Calculated properties

Compound, Space group, System, Method, Remark, Result
(101) face of alpha-cristobalite SiO2 carrying 4.9 hydroxyls per square nanometre as single silanols, -, "Cl atom (in ClHOSb; bonded to Sb) of the adsorbed product of the step O-SbCl2* + H2O → O-SbCl(OH)* + HCl (earlier: SbCl3 binds at O-H and loses Cl as HCl), adsorbate coverage of 0.61 per nm²", HSE06 ΔSCF on r2SCAN+rVV10 geometries, "its lab check passed, but had no case like this; the product may have lower forms; less sure, as electrons probably drifted into a level that the hole pulls down", "core-level Cl 2p3/2 binding energy (from the vacuum level of the adsorbate-free surface, calibrated to one measured line) 204.96 eV"
α-quartz GeO2, P3121, interstitial Pt, r2SCAN with HSE06 band edges, a lower state may be missing; a further charge may be stable, highest stable charge 3 e; lowest stable charge 0.00 e